DFT-r2SCAN predicts that GaN (wurtzite), Be content 4.17% and Zr content 4.17% of cation sites (stress-free, Ga44Be2Zr2N48 SQS supercell, one configuration) (remark: the same calculation in r2SCAN+rVV10 missed its lab check) has an ε∞,⊥ of 5.48 and an εzz^∞ (z ∥ c) of 5.65.

DFT-PBEsol gives Al0.67Sc0.33N (wurtzite), Ca content 4.17% and Hf content 4.17% of cation sites (stress-free, Al28Sc16Hf2Ca2N48 SQS supercell, one configuration) (remark: the same calculation in r2SCAN+rVV10 missed its lab check) an ε∞,⊥ of 5.59 and an εzz^∞ (z ∥ c) of 5.92.

DFT-HSE06 gives GaN (wurtzite), Be content 4.17% and Ge content 4.17% of cation sites (stress-free, Ga44Be2Ge2N48 SQS supercell, one configuration) (remark: the same calculation in r2SCAN+rVV10 missed its lab check) an ε∞,⊥ of 5.07 and an εzz^∞ (z ∥ c) of 5.21.